Computed values

We ran HSE on Mn<sub>2</sub>CrTe<sub>3</sub> (C2/m, #12) and found that its largest atomic spin magnetic moment is 4.333 μ_B.
When Zn<sub>3</sub>Mg<sub>4</sub>O<sub>7</sub> (R3m, #160) is calculated with rigid-ion Morse (force field), the θ<sub>D</sub> from the mean sound velocity is 711.2 K.
We ran GGA-PBEsol on ordered ZnSe<sub>0.5</sub>Te<sub>0.5</sub> (Pm, #6) (ordered Pm structure with 44% unlike-atom pairs) and found that its E<sub>f</sub> is -0.51 eV atom⁻¹.
We ran GGA-PBEsol on HfSn2GeO8 (Cmm2) (-3% uniaxial strain along [100]) and found that its calculated lowest direct bandgap is 2.070 eV.